Computed values

Q: What does PBEsol give for AgHg2ScSe3S in Cm (remark: doubtful)?
A: The mh* (harmonic average over directions) is 0.622 m_0.

Q: What does r2SCAN give for AlGa3S4Te2 in Cm?
A: The mh* (harmonic average over directions) is 1.681 m_0, the highest zone-center phonon frequency of the computed cell is 439.2 cm⁻¹ and the Ga2S2Te–Al2S2Te mixing energy (I41md endmembers as reference) is 0.558 meV atom⁻¹.